Simulation summary

| compound | space group | system | method | result |
|---|---|---|---|---|
| X1-Lu2O5Si | - | point defect W_Lu (site 2 of 2), 1 in 8 | r2SCAN | M_tot per cell 3 Bohr magnetons |
| Co5Cu2 | C2/m | - | BLYP | N(E) within ~0.4 eV of EF 0.981 states/eV per atom; degree of spin polarisation around EF -60.85 %; largest on-site spin moment 1.530 Bohr magnetons |